{"compound": "single Co adatom on Cu(100) with Ni in a quarter of its top layer", "method": "transition-state theory on RPBE with r²SCAN+rVV10's prefactor", "remark": "not checked against measurements; the added element's arrangement is assumed; the prefactor is assumed, and may be tenfold off", "kex per path, adatom ↔ surface atom (T = 25 °C) [s⁻¹]": 1.1, "kex per path, adatom ↔ surface atom (T = 100 °C) [s⁻¹]": 360, "kex per path, adatom ↔ surface atom (T = 250 °C) [s⁻¹]": 270000, "kex per path, adatom ↔ surface atom (T = 400 °C) [s⁻¹]": 1.1e+07}